Calculated properties

crystal  case  theory  remark  removal energy at the easiest site found, with any ligands taken from the surface [eV]
GaAs(110) surface carrying 4.4 adsorbed bromine atoms per nm², with no adsorbates beforehand  removal of one surface atom as AsBr3(g), 1.35 nm^2 surface supercell  HSE06//r²SCAN+rVV10  not checked against measurements; a rebuilt layer, which a real surface needn't reach; an upper bound  5.88
HBr/Cu₂O(111) (7.3 molecules nm⁻² adsorbed on the clean surface)  removal of one surface atom as CuBr(g), 1.24 nm^2 surface supercell  HSE06//r²SCAN+rVV10  not checked against measurements; a rebuilt layer, which a real surface needn't reach; an upper bound  1.40
N-adsorbed Mo(211) (θ = 4.1 N/nm², initially adsorbate-free surface)  removal of one surface atom as Mo(g), 0.97 nm^2 surface supercell  RPBE//r²SCAN+rVV10  not checked against measurements; a rebuilt layer, which a real surface needn't reach; an upper bound; r2SCAN+rVV10's magnetism here may be an artefact  6.37
hydroxylated bixbyite Y₂O₃(111), with 3.1 bridging OH per nm², after replacing 2.1 OH per nm² by Br  removal of one surface atom as YBr3(g), 1.94 nm^2 surface supercell  r²SCAN+rVV10  not checked against measurements; an upper bound  12.19
slab of GaN(0001) passivated with NH₂ on ¾ of its uppermost Ga atoms and NH₃ on the remaining ¼, at an added HF coverage of 1.0 per nm²  removal of one surface atom as NH3(g), 1.05 nm^2 surface supercell  rev-vdW-DF2//r²SCAN+rVV10  not checked against measurements; an upper bound; the polar slab has an unscreened field  0.30
initially bare ZrN(100), after adsorbing 4.8 Cl per nm²  removal of one surface atom as ZrCl4(g), 0.84 nm² cell  r²SCAN+rVV10  not checked against measurements; an upper bound  6.45
tetragonal SrTiO₃(001) (TiO₂ termination), clean at the outset, carrying 14.9 adsorbed HF per nm²  removal of one surface atom as H2O(g), 1.21 nm^2 surface supercell  rev-vdW-DF2//r²SCAN+rVV10  not checked against measurements; a rebuilt layer, which a real surface needn't reach; an upper bound  0.93
rutile-type GeO₂(110) slab with 8.4 HBr per nm² adsorbed on its originally bare surface  removal of one surface atom as GeBr4(g), 1.07 nm^2 surface supercell  HSE06//r²SCAN+rVV10  not checked against measurements; a rebuilt layer, which a real surface needn't reach; an upper bound; sensitive to the slab's thickness  0.09
initially bare bixbyite In₂O₃(111) surface at an adsorbed HCl coverage of 10.1 nm⁻²  removal of one surface atom as InCl3(g), 1.78 nm^2 surface supercell  r²SCAN+rVV10  not checked against measurements; a rebuilt layer, which a real surface needn't reach; an upper bound  1.41
reconstructed C54 TiSi₂(001) slab with 15.3 O per nm² adsorbed  removal of one surface atom as SiO(g), 1.57 nm^2 surface supercell  r²SCAN+rVV10  not checked against measurements; a rebuilt layer, which a real surface needn't reach; an upper bound; r2SCAN+rVV10's magnetism here may be an artefact  5.58
initially bare CoSi2(111), ending in a Si-Co-Si trilayer, after adsorbing 8.2 S per nm²  removal of one surface atom as Co(g), 1.10 nm² cell  RPBE//r²SCAN+rVV10  not checked against measurements; a rebuilt layer, which a real surface needn't reach; an upper bound  5.54
4H-SiC(112̄0), clean before adsorbing 14.9 S nm⁻²  removal of one surface atom as SiS(g), 1.07 nm^2 surface supercell  r²SCAN+rVV10  not checked against measurements; a rebuilt layer, which a real surface needn't reach; an upper bound  4.93